DFT results

compound & symmetry & case & observed & functional & bulk modulus K [GPa] \\
\hline
Ni2ZnB & #11 & - & - & DFT-r2SCAN & 186 \\
cubic lead zirconate & Pm$\bar{3}$m, cubic & - & PbZrO3 (orthorhombic perovskite, Pbam): bulk modulus 154 GPa & DFT-r2SCAN & 171 \\
cobalt distannide (CoSn$_2$) & I4/mcm, tetragonal & - & - & DFT-r2SCAN & 116 \\
Pd$_2$HgSn$_3$ & R3m, rhombohedral & - & - & DFT-r2SCAN & 87 \\
YbMgS2 & R-3m & - & - & DFT-r2SCAN & 72 \\
Tl$_2$Hg$_3$Se$_4$ & Pnma, orthorhombic & - & - & r²SCAN+rVV10 & 29 \\
Ba$_4$ScWReO$_{12}$ & R3m, rhombohedral & - & - & DFT-r2SCAN & 114 \\
LuVB4 & #65 & - & - & DFT-r2SCAN & 221 \\
CsCl-type ScCo & - & - & - & DFT-r2SCAN & 101 \\
Nb4C3 & Pm-3m & - & - & DFT-r2SCAN & 279 \\
L12 ScGa$_3$ & Pm$\bar{3}$m, cubic & - & - & DFT-r2SCAN & 83 \\
TlYTe2 & R-3m & - & - & DFT-r2SCAN & 33 \\
BaSrBe$_2$O(BO$_3$)$_2$ & P312, trigonal & - & - & r²SCAN+rVV10 & 120 \\
LaNiZn$_2$ & Cmcm, orthorhombic & - & - & DFT-PBE & 73 \\
OsZn$_5$ & P6$_3$/mmc, hexagonal & - & - & DFT-r2SCAN & 130 \\
Hf$_2$BI & P6$_3$/mmc, hexagonal & - & - & DFT-r2SCAN & 91 \\
AgIn$_3$Sb$_2$Te$_2$ & P$\bar{4}$m2, tetragonal & ISPIN = 1 & - & r²SCAN+rVV10 & 45 \\
Mg$_2$Cu & Fddd, orthorhombic & - & - & DFT-PBE & 56 \\
Hf$_2$TiVMo$_2$ & P222$_1$, orthorhombic & - & - & DFT-PBE & 156 \\
Tm$_2$Ir$_3$PtB$_4$ & C2, monoclinic & - & - & DFT-PBE & 190 \\
BaCu2Te2 & Pnma & - & - & r²SCAN+rVV10 & 55 \\
Tc$_2$MnB$_3$ & Pnma, orthorhombic & - & - & DFT-r2SCAN & 288 \\
λ-WFe$_2$ & - & ISPIN = 1 & - & DFT-r2SCAN & 332 \\
CsCo$_2$In$_9$ & P6/mmm, hexagonal & - & - & DFT-r2SCAN & 56 \\
dichromium boride (Cr$_2$B) & I4/mcm, tetragonal & - & - & DFT-PBE & 294 \\
Be$_2$MnO$_4$ & Cmmm, orthorhombic & - & - & r²SCAN+U & 229 \\
Pt$_8$In$_2$Si & P4/mmm, tetragonal & - & - & DFT-r2SCAN & 220 \\
La$_2$W$_3$Mo$_2$N$_9$ & P4/mmm, tetragonal & - & - & DFT-r2SCAN & 273 \\
CaCu$_3$O$_4$ & Cmmm, orthorhombic & - & - & r²SCAN+rVV10 & 117 \\
Ba$_2$SrWO$_6$ & Fm$\bar{3}$m, cubic & - & - & DFT-r2SCAN & 116 \\
LiYGe & P$\bar{6}$2m, hexagonal & ISPIN = 1 & - & DFT-r2SCAN & 64 \\
TaAl3B5 & P-3m1 & - & - & DFT-PBE & 149 \\